Calculated properties

## amorphous In-Ga-Zn-O (In:Ga:Zn = 1:1:2), Ga atom (bonded to 4 O; 3.70 Å from the defect) at an O vacancy holding one H (charge +1; as H on metal; the missing O was bonded to 2 Ga and 1 Zn; nearest metals Ga at 1.8 Å, Ga at 2.1 Å, Ga at 3.2 Å, Zn at 3.4 Å and Zn at 3.4 Å)
r2SCAN results
remark: not checked against measurements; a learned potential made the glass; includes a lasting rearrangement of the glass; without the cell's charged background, about 0.2 eV higher per unit of positive charge; with the core hole its sign may differ
initial-state contribution to the Ga 1s binding energy shift from the average over Ga atoms in the defect-free film: 0.08 eV
ΔE_B(Ga 1s, initial state) with respect to the same site in the defect-free cell: 0.23 eV

## HCl on 1 ML H-capped Si(111) (one H atop each top Si), molecularly adsorbed at 0.87 per nm²
HSE06-D3//r²SCAN+rVV10 results
remark: not checked against measurements
adsorbate binding energy E_b (more negative = stronger binding): -0.17 eV

## RuO4 on an a-Al2O3 surface with an OH density of 7.2 nm⁻², molecularly adsorbed at 0.90 per nm²
r²SCAN+rVV10 results
remark: one small patch, and a learned potential made the glass; the surface is metastable, as it has a lower form
net Bader charge of the adsorbate: -0.12 e
adsorption-induced vacuum level shift: 0.01 eV

## amorphous InGaZnO4 of low density (5.53 g/cm³), Ga atom (bonded to 4 O; 2.08 Å from the defect) at an O vacancy (charge +2; the missing O was bonded to 1 In, 2 Ga and 1 Zn; nearest metals Ga at 2.1 Å, Ga at 2.2 Å, In at 2.5 Å, Zn at 2.8 Å and Ga at 3.7 Å)
r2SCAN results
remark: not checked against measurements; a learned potential made the glass; without the cell's charged background, about 0.2 eV higher per unit of positive charge; with the core hole its sign may differ
initial-state contribution to the Ga 1s binding energy shift from the average over Ga atoms in the defect-free film: 0.57 eV
ΔE_B(Ga 1s, initial state) with respect to the same site in the defect-free cell: 0.19 eV

## unimolecular decomposition of the free InFI cation to I + InF⁺
ωB97M-V//ωB97X-D3(BJ) results
remark: not checked against measurements
reaction energy for dissociation at 0 K: 2.64 eV

## Pb3Zr5 (#193), r²SCAN geometry
LAK + Boltzmann transport with a constant mean free path results
remark: not checked against measurements
transverse Lorentz-force magnetoresistance Δρ/ρ (mean over three axes, B × MFP = 100 T nm): 2.2 %
transverse Lorentz-force magnetoresistance Δρ/ρ (mean over three axes, B × MFP = 1000 T nm): 58 %
longitudinal orbital magnetoresistance Δρ/ρ at Bℓ = 100 T nm, averaged over three axes: 1.1 %
longitudinal orbital magnetoresistance Δρ/ρ at Bℓ = 1000 T nm, averaged over three axes: 21 %

## bare tungsten(110), reaction Ta(NMe2)5 → Ta(NMe2)4* + NMe2* (Ta(NMe2)5 = pentakis(dimethylamido)tantalum) at a full inhibitor layer of bis(dimethylamino)dimethylsilane (bound by SiMe2(NMe2)2 → SiC4H12N* + C2H6N*; 1.3 per nm²), surface cell area 1.48 nm²
optB88-vdW//r²SCAN+rVV10 results
remark: not checked against measurements; a product has no bond to the surface, and might desorb; the inhibitors move aside, over an unknown barrier
energy of the adsorbed products relative to the separated reactants: 0.50 eV

## AlNi (#221), Fe diffusion by exchange with a vacancy, substitutional on the Ni site, paired with V_Ni
RPBE on r²SCAN geometries results
remark: the same calculation in r2SCAN missed its lab check; an upper bound
activation energy of diffusion at a fixed vacancy concentration: 2.52 eV

## Mo(321) slab with a HCOO adsorbate layer, supercell area of 1.11 nm²
rev-vdW-DF2 results
work function at an adsorbate density of 5.4 nm⁻²: 3.48 eV
average Bader charge per adsorbate at a coverage of 5.4 nm⁻²: -0.69 e
work function at an adsorbate density of 8.1 nm⁻²: 4.30 eV
average Bader charge per adsorbate at a coverage of 8.1 nm⁻²: -0.74 e
work function at an adsorbate density of 9.0 nm⁻²: 4.30 eV
average Bader charge per adsorbate at a coverage of 9.0 nm⁻²: -0.68 e

## amorphous In-Ga-Zn oxide (In:Ga:Zn = 1:3:6), Zn atom (neighbours O at 1.82, 1.89 and 1.97 Å; nearest metal Ga at 2.81 Å; 2.3 Å from the defect) at an O vacancy (charge +2; the missing O was bonded to 4 Zn; nearest metals Zn at 2.2 Å, Zn at 2.3 Å, Zn at 2.5 Å, Zn at 2.6 Å and Zn at 2.7 Å)
r2SCAN results
remark: such values missed their lab check; a learned potential made the glass
electric quadrupole interaction constant C_Q(⁶⁷Zn): 51.8 MHz
EFG tensor asymmetry: 0.60

## gaseous In(acac), name: (acetylacetonato)indium
ωB97M-V without VV10//ωB97X-D3(BJ) results
remark: not checked against measurements
α_iso (static, electronic): 17.2 Å³

## N dangling bond (backed by two Si) near the interface of nitrided SiO2 on Si0.75Ge0.25(110) strained to Si, 0.3 Å into the amorphous SiO2 from interface 2, total charge 0, reaction: N• + H2 → N-H + H
LC-ωPBE + transition-state theory with a kT/h prefactor results
remark: one path at one site in one model; the released atom ends up bonded, not free; the reactants have a lower arrangement; not checked against measurements
order of magnitude, log10(k/s⁻¹), of the forward rate with zero-point vibrational energy correction at 125 °C: 7.6
order of magnitude, log10(k/s⁻¹), of the forward rate with zero-point vibrational energy correction at 400 °C: 10.0

## gaseous WH2Cl4⁻, doublet, anion of: tetrachlorodihydridotungsten
ωB97X-D3(BJ) results
largest angle subtended at W by Cl and H: 139 degrees
bond angle ∠(H–W–H): 59 degrees

## CH2CCH2* → CH2C* + CH2* on Si-terminated IrSi(011) (lattice parameters b < a < c)
rev-vdW-DF2 results
remark: this method missed its lab check
activation barrier relative to the adsorbed reactant: 1.00 eV
apparent activation energy relative to the gas-phase reactant: -0.90 eV

## the reactant complex of the gas-phase reaction Si(CH3)3(N(CH3)2) + SiF(OH)(OSiH3)2 → Si(CH3)3(OSiF(OSiH3)2) + HN(CH3)2, singlet; second reactant: a molecular model of a silanol beside a fluoride; surface modeled: silica
ωB97X-D3(BJ) results
entropy with respect to the infinitely separated reactants (298 K, 1 bar): -205.3 J/(mol K)
net Hirshfeld charge on the first reactant moiety: 0.18 e

## AlN, Co incorporated on the Al sublattice, charge state -1, 3 unpaired electrons, free-carrier scattering neglected, defect concentration 1 × 10²⁰ cm⁻³
PBEsol (partly with r²SCAN force constants) + T-matrix and Boltzmann transport results
remark: the same calculation in r2SCAN missed its lab check on dopants that give free carriers; the defect's scattering is probably a little low; leaves out scattering by the defect's spin or reorientation
300 K lattice thermal conductivity k_⊥c: 151 W/m-K
c-axis lattice thermal conductivity κ_L at 300 K: 147 W/m-K

## clean TiN(100), reaction MoF6 → MoF5* + F* at a full inhibitor layer of acetylacetone (enol) (bound by Hacac → C5H7O2* + ½ H2; 3.4 per nm²), 10 Pa gas pressure, 1.78 nm² cell
transition-state theory on r²SCAN+rVV10 results
remark: not checked against measurements; each molecule is taken to wait as the bound ion; from a constrained structure, not a true saddle; its electronic state is in doubt; the adsorbed precursor is ionized, so this holds only at about one per cell; the top may be a constrained point on the way into the layer; with estimated vibrations
Arrhenius activation energy E_a with the adsorbed state as initial state, T = 400 °C: 1.47 eV
log₁₀ of the Arrhenius prefactor for the surface reaction starting from the adsorbed state, in s⁻¹, at 400 °C: 12.2
log k (base 10, k in s⁻¹) for the surface reaction from the adsorbed state at 400 °C: 1.2
base-10 logarithm of the per-site forward rate in s⁻¹ at 400 °C, assuming no reverse reaction: 1.2

## gas-phase dissociative ionization e⁻ + ZrH(NHMe)3 → Zr(NHMe)3 + H⁺ + 2 e⁻
r²SCAN-D4//ωB97X-D3(BJ) results
remark: not checked against measurements
E_th (thermochemical, 0 K): 16.66 eV

## polar orthorhombic (Pca21) ZrO2 with In on 3.12% of the cation sites and Nb on 3.12% of the cation sites, cell and ions relaxed to zero stress, single Zr30InNbO64 SQS cell, single-domain state, 1 along the long axis, 3 along P measured from the fluorite phase
r²SCAN+rVV10 results
remark: not checked against measurements
elastic stiffness C11: 364 GPa
elastic stiffness C22: 383 GPa
elastic stiffness C33: 370 GPa
elastic stiffness C23: 125 GPa
elastic stiffness C13: 106 GPa
elastic stiffness C12: 141 GPa

## gaseous BiF5⁺, doublet, cation of: bismuth pentafluoride
ωB97X-D3(BJ) results
zero-point energy E_ZP: 0.231 eV
lowest harmonic vibrational frequency: 26 cm^-1
highest ν_harm: 690 cm^-1

## an isolated pair of neutral He and Al atoms, lowest electronic state found, spin-unrestricted
scalar-relativistic Hartree-Fock results
remark: unlike r2SCAN's
N↑ − N↓ at 0.45 Å separation: 3

## oxygen vacancy (V_O) close to the interface between amorphous Al2O3 and amorphous In3GaZn2O8, site in the amorphous Al2O3 film, 5.2 Å off interface 2, CN = 3 (Al)
TASK results
remark: one site in one model; shallow levels aren't counted; the defect moves or rebonds away from this site; a lower structure may be missing
stable charge q between the valence and conduction band edges of a-In3GaZn2O8: 2 e

## SrZnSb2 (Pnma), r2SCAN structure, axes b < c < a
LAK results
remark: without dispersion, so weakly bound layers or chains may lie too far apart; its Fermi surface is small, so slight doping could change this greatly
v_F (Fermi-surface average): 5.01 ×10⁵ m/s

## bare GaN(10-10), C atom (in C2H3O2; bonded to 2 O and C) of reacted acetic acid (split into C2H3O2 (on Ga) and H (on N)), coverage 1.01 per nm²
HSE06 ΔSCF on r²SCAN+rVV10 geometries results
remark: its lab check passed, but had no case like this; other products may be lower; less sure, as electrons probably drifted into a level that the hole pulls down
C 1s core-electron binding energy (CEBE) from the adsorbate-free substrate's vacuum level on a scale anchored to one measured line: 294.02 eV

## InP (#186), I2-type BSF on (0001)
LDA on r²SCAN geometries results
potential energy offset for electrons across the fault, cation-face side minus anion-face side: -0.018 eV

## N_O in amorphous In-Ga-Zn-O (In:Ga:Zn = 1:4:1), O site with bonds to Ga (1.81, 1.91 Å) and In (2.12 Å) before defect formation, ε_F at the CBM, μ = ½E(N2) and ½E(O2)
HSE06 results
remark: a learned potential made the glass; not checked against measurements, and a related check on crystals missed; a single hole may be bound too weakly; one site in one model
energy required to form the defect in charge state 0: 4.65 eV

## free pair of neutral molybdenum and hafnium atoms, lowest state found, E(AB) − E(A) − E(B)
scalar-relativistic r²SCAN results
remark: not checked against measurements; lacks spin-orbit coupling, which matters here
E_int at R = 1.8 Å: 0.183 eV
E_int at R = 2 Å: -2.086 eV
E_int at R = 2.2 Å: -2.392 eV

## gas-phase dissociation NiCl2(py)⁺ → NiCl(py) + Cl⁺, py: pyridine
ωB97M-V//ωB97X-D3(BJ) results
remark: not checked against measurements; a ground state's spin is unsure; spin-contaminated; an electronic state is unsure
reaction energy for dissociation at 0 K: 6.81 eV

## anatase TiO2 (101) surface without adsorbates, etch step *Ti + *OH + HBr(g) → *Ti-Br + H2O(g) (HBr turning OH into H2O; once the site has reacted with 1 HBr), cell area 1.16 nm²
HSE06-D3(BJ)//r²SCAN+rVV10 results
theoretical gap between the highest occupied and lowest unoccupied levels of the thin slab before reaction, including surface states: 2.87 eV
energy of the highest occupied state of the initial slab, referenced to vacuum: -7.79 eV
lowest unoccupied orbital energy of the initial slab on the absolute vacuum scale: -4.92 eV
theoretical electronic band gap of the thin slab in the transition structure, with surface states included: 2.88 eV
theoretical HOMO–LUMO gap of the thin slab after the step (including surface states, any gaseous product removed): 2.71 eV
vacuum-aligned highest occupied level of the product slab, free of gaseous products: -7.77 eV

## aqueous [RhCl4(H2O)2]⁻, octahedral, singlet
ωB97M-V/SMD//B3LYP-D4 with no outer waters results
WBI_min(Rh–Cl): 0.45
maximum Rh–Cl bond order (Wiberg): 0.58
Rh–OH₂ bond order (Wiberg): 0.24

## polar orthorhombic (Pca21) ZrO2 with Y on 6.25% of the cation sites and Ta on 6.25% of the cation sites, (001) epitaxial film, +2% biaxial strain, alloy modeled by one Zr28Y2Ta2O64 SQS, polarization reversal of 32 formula units along the lowest path found without constraints
r2SCAN results
remark: not checked against measurements; the path passes a structure below both polar states; its saddle is one of uniform reversal
polarisation switching barrier: 3.6 meV per formula unit

## free pair of neutral sulfur and indium atoms, lowest-energy electronic solution found, head-on encounter, energy as E_CM
scalar-relativistic PBE0 results
remark: not checked against measurements
classical turning point at 1000 eV: 0.567 Å
classical turning point at 3000 eV: 0.384 Å